DFT results

Crystal; Case; Theory; Remark; Result
amorphous WO3 with 4.1 OH per nm² (a model of tungsten's native oxide), carrying the product of MoF6 → MoF5* + F*; H2 adsorbed, simulation cell cross-section 1.46 nm²; r2SCAN+rVV10; "one patch of a glass that a learned potential made; the precursor's own reaction is doubtful"; "shortest distance from the molecule's H to the surface's O 2.54 Å; net Bader charge of the adsorbed molecule 0.01 e"
amorphous RuO2 film on Ru(0001) bearing 3.8 OH/nm² (model of the native oxide on Ru); "bis(ethylcyclopentadienyl)ruthenium adsorbed on a full inhibitor layer of acetylacetone (enol) (bound by Hacac + OH* → C5H7O2* + H2O; 2.5 per nm²), simulation cell cross-section 1.57 nm²"; r2SCAN+rVV10; one patch of a glass that a learned potential made; "shortest distance from the molecule's H to the surface's O 2.35 Å; height of the precursor's Ru above the undisturbed layer's top heavy atom -0.5 Å; net Bader charge of the adsorbed molecule 0.08 e"
non-crystalline SiO2 with 4.1 surface OH groups per square nanometer; "H2 adsorbed on a full inhibitor layer of octylphosphonic acid (bound by OctPO3H2 + OH* → PC8H18O3* + H2O; 4.1 per nm²), simulation cell cross-section 1.45 nm²"; r2SCAN+rVV10; "one patch of a glass that a learned potential made; the reference surface relaxed to a lower form; the slab has a lower form"; "shortest distance from the molecule's H to the surface's O 2.54 Å; net Bader charge of the adsorbed molecule 0.00 e"
amorphous Ta2O5 with 4.7 OH per nm², carrying the product of MoCl5 → MoCl4* + Cl* (with one of the surface's O pulled off it and onto the Mo in the product's settled form); H2 adsorbed, 1.27 nm² cell; r2SCAN+rVV10; "one patch of a glass that a learned potential made; the precursor's own reaction is doubtful; the slab has a lower form"; shortest distance from the molecule's H to the surface's O 2.77 Å